DFT results

An O atom (bonded to 2 In and 1 Ga; 3.36 Å from the defect) at interstitial H (charge -1; as a hydroxyl; nearest metals Zn at 2.4 Å, In at 2.6 Å, In at 2.6 Å, Zn at 2.8 Å and In at 3.2 Å) in amorphous InGaZnO4 (a-InGaZnO4) was studied in HSE06 on r²SCAN geometries (remark: such values missed their lab check; a learned potential made the glass; it may ionize in a larger cell; metals trap two of the electrons, and in HSE06 such forms are almost never as stable as charge +1; includes a lasting rearrangement of the glass), where its ¹⁷O quadrupolar coupling constant C_Q equals 4.28 MHz.